Calculated properties

According to HSEsol, LiTaN₂ (R3̄m) has an average volume per atom of 10.2 Å^3/atom.
According to r2SCAN meta-GGA, KNa₃FeO₃ (Cmc2₁) has an average volume per atom of 18.2 Å^3/atom.
At the r2SCAN meta-GGA level, MnCN₂ (R3̄m) shows a ρ of 3.46 g/cm^3, a decomposition energy ΔE_d (compound minus competing phases) of 6 meV/atom and a crystal binding energy relative to isolated atoms of 5.41 eV per atom.
According to r²SCAN+rVV10, NaLiB₂O₄ (R3) has an E_form of -2.48 eV per atom.
According to r2SCAN meta-GGA, RbNa₃Th₂F₁₂ (P3) has an average volume per atom of 15.0 Å^3/atom.
According to r2SCAN meta-GGA, ScRhPdSb (F4̄3m) has a shear modulus G of 19 GPa and a Young's modulus E of 56 GPa.
At the r2SCAN meta-GGA level, ReCoIr₆ (P4/nmm) shows a ρ of 20.84 g/cm^3, a decomposition energy ΔE_d (compound minus competing phases) of 7 meV/atom, a crystal binding energy relative to isolated atoms of 6.94 eV per atom and an electronic DOS g(E_F) of 0.85 per eV per atom.
At the r²SCAN+U level, LiMnBO3 (P-1) shows an E_form of -2.43 eV per atom.
According to DFT (PBE), Nb5Pt3B (P63/mcm) has a ρ of 12.21 g/cm^3, a decomposition energy ΔE_d (compound minus competing phases) of 44 meV/atom, a crystal binding energy relative to isolated atoms of 7.01 eV per atom and an electronic DOS g(E_F) of 0.82 per eV per atom.
According to r2SCAN meta-GGA, Cd₄Ni₃Co₂Se₉ (C2) has a ρ of 5.60 g/cm^3, a decomposition energy ΔE_d (compound minus competing phases) of 76 meV/atom and a crystal binding energy relative to isolated atoms of 3.25 eV per atom.
According to r2SCAN meta-GGA, YRhGe (Pnma) has a magnetic moment per atom of 0.00 μB per atom.
According to r2SCAN meta-GGA, LiBiS₂ (R3̄m) has a magnetic moment per atom of 0.00 μB per atom.